First-principles data

ωB97M-V//r²SCAN+rVV10 gives HNEtMe adsorbed on α-quartz SiO2(0001) with 9.7 geminal silanols per nm² (molecularly adsorbed at 0.70 per nm²) (remark: the same calculation in r2SCAN+rVV10 missed its lab check; at best metastable, as a reacted form is lower in r2SCAN+rVV10) an adsorption energy (negative if bound) of -0.69 eV. RPBE on rescaled r²SCAN geometries gives an unsupported (111) film with a thickness of 1.15 nm, made of columbium in Im-3m (12 atomic layers thick, [10-1] transport direction, T = 300 K) (remark: not checked against measurements; functionals differ widely on its moments) a ballistic conductance per width of 7.15 G₀/nm, a ballistic conductance per cross-sectional area of 0.479 ×10¹⁵ S/m², a ratio to the bulk's ballistic conductance per area of 0.261 and a ratio to the bulk's conductivity (at the same constant relaxation time) of 0.0967. ωB97M(2)//PBE0-D3(BJ) gives the gas-phase reaction Co(acac)(C2H4)2 + NH3 → Co(NH2)(C2H4)2 + Hacac (acac: acetylacetonato) (remark: not checked against measurements; a ground state's spin is unsure) a reaction enthalpy at 298 K of 121.9 kJ/mol. HSE gives N on O's site in amorphous InGaZnO4 (at an O site originally bonded to Ga at 1.88 Å, Zn at 2.06 Å, Ga at 2.15 Å, In at 2.18 Å) (remark: a learned potential made the glass; not checked against measurements, and a related check on crystals missed; a single hole may be bound too weakly; one site in one model; may include the glass's own relaxation; includes a lasting rearrangement of the glass) an effective correlation energy U of 0.01 eV. optB88-vdW//rev-vdW-DF2 gives Co(CO)2(NO) adsorbed on the Co (0001) facet (remark: the same calculation in rev-vdW-DF2 missed its lab check; some starts fell apart, so it may be short-lived) a formation energy (against Co(s), CH4(g), H2O(g), NH3(g) and H2(g)) of 4.42 eV. RPBE//rev-vdW-DF2 gives the reaction CCC* → C2* + C* on Si-terminated ZrSi2(021) (axes c < a < b) (remark: the surface itself rearranges) an activation barrier from the adsorbed reactant of 1.48 eV. PBEsol + transition-state theory with r²SCAN vibrations gives pentatitanium trisilicide in P6_3/mcm (Si-rich by 0.2 at.%) (remark: the same calculation in r2SCAN missed its lab check on diffusion in compounds; a lower path may exist) a Arrhenius activation energy at 300 °C of the net-transport (not tracer) diffusivity of Ti (in the basal plane) of 5.03 eV, a log10 of the net-transport (not tracer) diffusivity of Ti in cm²/s at 100 °C (in the basal plane) of -69.0, a log10 of the net-transport (not tracer) diffusivity of Ti in cm²/s at 300 °C (in the basal plane) of -45.3 and a log10 of the net-transport (not tracer) diffusivity of Ti in cm²/s at 400 °C (in the basal plane) of -38.7. HSE gives a Si dangling bond (three Si back bonds) near the interface of HfO2/SiO2/Si(001) (0.6 Å into the Si from interface 4, the lower (001) face of Si against SiO2, total charge 0, reaction: Si-H + H2O → Si-OH + H2) (remark: one path at one site in one model; an end point may not be fully relaxed; more than one step, with one saddle converged; the path dips below its start; not checked against measurements) a forward barrier of 1.65 eV. LAK on r²SCAN geometries gives a Ga atom (neighbours O at 1.86, 1.89, 1.89, 1.94 and 2.03 Å; nearest metal Ga at 2.66 Å; 3.52 Å from the defect) at an O vacancy (charge +1; the missing O was bonded to 2 Ga; nearest metals Ga at 1.7 Å, Ga at 1.9 Å, Ga at 3.0 Å, Ga at 3.5 Å and Ga at 3.6 Å) in Ga2O3 in the amorphous phase (remark: a learned potential made the glass; this form is never the stable one in HSE06) a net s spin on the atom (in its PAW sphere) of -0.001 electrons, a net p spin on the atom (in its PAW sphere) of -0.001 electrons and a net d spin on the atom (in its PAW sphere) of 0.000 electrons. ωB97M-V/SMD//B3LYP-D4 with no outer waters predicts that [Co(C5H10NO2S)(H2O)3]⁺ dissolved in water (octahedral, quartet, ligand bound by 1 amine N, 1 carboxyl O and 1 thioether S; ligand, in any protonation state: L-methioninate) has a Wiberg bond order from Co to the ligand's carboxyl O of 0.19, a Wiberg bond order from Co to the ligand's amine N of 0.22, a Wiberg bond order from Co to the ligand's thioether S of 0.22, a lowest Wiberg bond order from Co to water of 0.13 and a highest Wiberg bond order from Co to water of 0.15. r²SCAN+rVV10 gives a single Cu adatom at an Al-substituted B-type step of Cu(111), with every second edge atom replaced by Al (remark: the added element's arrangement is assumed) a distance to the nearest Cu atom (at the step's foot) of 2.37 Å, a Bader charge (at the step's foot) of -0.22 e and a magnitude of its Hirshfeld spin moment (at the step's foot) of 0.00 μB. GGA-PBEsol predicts that randomly placed Sc vacancies in Al3Sc in Pm-3m (5.8 per 100 lattice sites, or 23% of the Sc sites) has a typical distance from Sc to the nearest Sc of 4.01 Å, a typical distance from Sc to the nearest Al of 2.84 Å and a typical distance from Al to the nearest Al of 2.79 Å. rev-vdW-DF2 predicts that an antiparallel bilayer of HfSe2 sliding from AbC AcB to AbC BaC stacking (at -4% biaxial strain, sites lettered from the bottom, anions in capitals) (remark: not checked against measurements; rough, as the gap is nearly or fully closed; sensitive to the choice of valence shells) has an energy of a shear domain wall (Frenkel-Kontorova model) of 0.623 eV/nm, an energy of a tensile domain wall (Frenkel-Kontorova model) of 1.026 eV/nm and a width of a tensile domain wall (Frenkel-Kontorova model) of 7.16 nm. RPBE ΔSCF on r²SCAN+rVV10 geometries predicts that a C atom (in CHO2; bonded to H and 2 O) of reacted HCOOH (split into CHO2 (on Ta) and H (on N)) on clean, distorted cubic TaN(100) surface (adsorbed at a surface density of 0.65 × 10¹⁴ per cm²) (remark: its lab check passed, but had no case like this; the thin slab distorts; the surface is metastable, as it has a lower form; the slab is probably too thin, so it may be 0.4 eV off; other products may be lower) has a core-level C 1s binding energy (from the Fermi level, calibrated to one measured line) of 287.33 eV. harmonic transition-state theory on RPBE//rev-vdW-DF2 predicts that the reaction MoO(acac)2(OH)* → MoO2(acac)2* + H* on Mo(321) (acac: acetylacetonate) (remark: a lower minimum than the products' lies just after the saddle) has a log10 of the backward rate constant in s⁻¹ (300 °C, per site at unit coverages) of 7.3. ωB97M-V/C-PCM//B3LYP-D4 predicts that the aqueous cleavage of the Si-N bond of Si(NH2)3-NHSiF3 (a cluster model of silicon nitride) by HF (3 further explicit waters, etchant at 1 mol/L, associative path) (remark: this method missed its lab check; probably overstates the barrier, as another protonated group would leave first; ωB97M-V's Si-N barriers are far below those from measured etch rates) has a Gibbs energy barrier at 25 °C (largest rise from the reactants or any minimum reached first) of 85.3 kJ/mol and a log10 of the Eyring rate per bond in s⁻¹ (25 °C, 1 mol/L of etchant) of -2.1. PBE0-D3(BJ)//ωB97X-D3(BJ) predicts that the gas-phase electron-impact dissociative ionization TiCl2(NH2) + e⁻ → Cl⁺ + TiCl(NH2) + 2e⁻ (remark: not checked against measurements) has a thermochemical threshold energy at 0 K of 17.78 eV. optB88-vdW//rev-vdW-DF2 gives the reaction (EtCp)* → cyclo[C(CHCH3)CHCHCHCH]* + H* on Al-terminated RuAl(100) (remark: the same calculation in rev-vdW-DF2 missed its lab check) an activation barrier from the adsorbed reactant of 1.08 eV. r²SCAN+rVV10 predicts that BMe3 adsorbed on fluorinated monoclinic HfO2(-111), with 18.3 F per nm² (molecularly adsorbed at 0.76 per nm²) (remark: the surface is metastable, as it has a lower form) has a net Bader charge on the adsorbate of 0.03 e and a vacuum level shift on adsorption of -0.11 eV. rev-vdW-DF2//r²SCAN+rVV10 predicts that the reaction Si* + F* + SiI4(g) → SiI* + SiFI3(g) at a top Si atom (originally bonded to 3 N and 1 F) on β-Si3N4(0001) with 6.0 F and 6.0 NH per nm² (1.50 nm² cell) (remark: not checked against measurements) has a reaction energy of the ligand's uptake of 0.30 eV. r²SCAN on r²SCAN+rVV10 geometries predicts that the (10-10)-oriented 180° domain wall in Al0.167Sc0.417Ga0.417N with the wurtzite structure (IDB* zigzag inversion boundary, a single random decoration of 216 lattice sites) (remark: not checked against measurements) has a wall energy of 178 mJ/m² and a mean barrier for the wall to move one step, held flat of 277 mJ/m². ωB97M-V/SMD//B3LYP-D4 with no outer waters predicts that [RuO(O2)(OH)2(H2O)](aq) (trigonal bipyramidal, triplet, ligand bound by 1 O; ligand, in any protonation state: peroxide) (remark: a ligand is largely a radical, so the oxidation state is only formal) has a spin population on Ru of 0.52. r²SCAN+rVV10//rev-vdW-DF2 predicts that AlCp adsorbed on Al/Ir-terminated IrAl(110) (remark: the same calculation in rev-vdW-DF2 missed its lab check on binding energies) has a harmonic free energy of adsorption at 10 Pa (200 °C) of -2.66 eV, a harmonic free energy of adsorption at 10 Pa (300 °C) of -2.41 eV and a harmonic free energy of adsorption at 10 Pa (400 °C) of -2.17 eV. PBEsol + Boltzmann transport with a constant mean free path predicts that TaRuB in Pmma (r2SCAN structure, axes b < c < a) (remark: the same calculation in r2SCAN missed its lab check; so anisotropic that a polycrystal's value can lie far from the mean) has an apparent carrier density from the size of the mean Hall coefficient at 295 K of 1.63 ×10²² cm⁻³ and a Hall mobility at 295 K per nm of mean free path of 2.85 cm²/(V s).